DFT-PBEsol predicts that the (100) surface of ScZrSi (P4/nmm) (12.0 Å film) has a workfunction of 3.42 eV. DFT-r2SCAN gives a Ge substitutional on As (Ge_As) in chalcopyrite As2SnZn (1/16 substitution) a ΔE_sub of 1.17 eV. DFT-HSE06 gives the (100) Al2PtSiSr surface (I4mm, #107) (8.4 Å thin film) a workfunction of 3.84 eV. BEEF-vdW predicts that the (11-20) La2PtSe surface (R-3m, #166) (12.4 Å thin film) has a workfunction of 3.10 eV. DFT-HSE06 predicts that the (110) GaMgNbOs surface (F-43m, #216) (19.9 Å thin film) has a theoretical Eg of 0.00 eV. DFT-r2SCAN predicts that a Sr substitutional on Ba (Sr_Ba) in Al2Ba2CaP4 (C2/m, #12) (8.33% Sr-doped) has a theoretical maximum gap around the Fermi energy of 0.723 eV and a theoretical gap between the highest occupied and lowest unoccupied levels of 0.723 eV. DFT-PBEsol predicts that AuCa2Pt (Amm2, #38) has a volume per atom of 23.2 Å³/atom. SCAN+rVV10 gives a neutral Ti interstitial in Zr2Ti3Al (P-62c) (36-atom cell, from the pure elements) (remark: doubtful: it includes the strain energy of another functional's geometry) an E_f of 1.89 eV. DFT-PBEsol gives Au4PtU (F-43m, #216) an electronic DOS in a window of about ±0.4 eV centered on the Fermi energy of 1.700 states/eV per atom, a spin polarisation in the vicinity of the Fermi level of 67.83 % and a maximum local spin moment of 2.068 Bohr magnetons. r²SCAN+D4 predicts that the (100) In8Sr surface (I4/mmm, #139) (14.7 Å thin film) has a workfunction of 3.89 eV. DFT-PBEsol gives MgPb3S4 (R-3m) (remark: doubtful: the gap is so narrow that the bands may be inverted) a harmonic mean of the directional hole effective masses of 0.178 m_0. PET-OMat-S (machine-learned potential) predicts that neutral Ga on the In site (Ga_In) in ordered In0.5Ga0.5As (P-4m2, #115) (32-atom host supercell, chemical potentials taken from the elemental phases) has an E_f of -0.19 eV. r²SCAN+rVV10 gives Pt substituting for Ni (site 3 of 3) in Fe6CoNi3 (P4mm) (8.33% Pt) an electronic DOS in a window of about ±0.4 eV centered on the Fermi energy of 0.709 states/eV per atom, a spin polarisation in the vicinity of the Fermi level of -64.92 %, a total magnetic moment per cell of 82.45 Bohr magnetons and a maximum local spin moment of 2.985 Bohr magnetons. rev-vdW-DF2 gives the neutral Ga vacancy (V_Ga) (12-fold site) in CaGa11Pd (P-1, #2) (26-atom host supercell, chemical potentials taken from the elemental phases) (remark: doubtful: it includes the strain energy of another functional's geometry) an E_f of -0.22 eV. DFT-PBEsol gives the (110) surface of Ir3Co4Pt (P4mm) (5.6 Å film) a workfunction of 5.31 eV. DFT-PBEsol predicts that Ga substituting for Ge (site 4 of 7) in Ge13C (I-4m2) (1 in 26) has a ΔE_sub of 0.14 eV. DFT-HSE06 gives the (11-20) AlHPRb surface (P63mc, #186) (5.9 Å thin film) a theoretical Eg of 1.80 eV. SevenNet-l3i5 (machine-learned potential) predicts that a Mn substitutional on Al (Mn_Al) in AlGa2N3 (Cc, #9) (1/6 substitution) has a ΔE_sub of 3.50 eV. DFT-PBEsol predicts that the (11-20) BaO6PtRu surface (P312, #149) (7.9 Å thin film) has a surface energy per unit area of 0.88 J/m2. PET-OMAD-S (machine-learned potential) gives neutral Bi on the Pd site (Bi_Pd) (site 2 of 5) in BiPd14Zr (P4/mmm, #123) (32-atom host supercell, chemical potentials taken from the elemental phases) an E_f of -1.06 eV. DFT-r2SCAN predicts that a Ba substitutional on La (Ba_La) in AgLa2Rh4Sb3 (P-4m2, #115) (1/8 substitution) has an electronic DOS in a window of about ±0.4 eV centered on the Fermi energy of 0.596 states/eV per atom. DFT-r2SCAN predicts that the neutral Ba self-interstitial (Ba_i) in BaGa3Si (I4mm, #107) (45 atoms/cell) has a largest atomic shift in the host crystal of 2.465 Å. DFT (LDA) predicts that the neutral Ir vacancy (V_Ir) in IrRu2Si3 (P4/mmm, #123) (24-atom host supercell, chemical potentials taken from the elemental phases) (remark: doubtful: it includes the strain energy of another functional's geometry) has an E_f of 0.58 eV. DFT-PBEsol gives a Cu substitutional on Ti (Cu_Ti) (site 2 of 2) in gamma-O5Ti3 (1/12 substitution) an electronic DOS in a window of about ±0.4 eV centered on the Fermi energy of 0.586 states/eV per atom.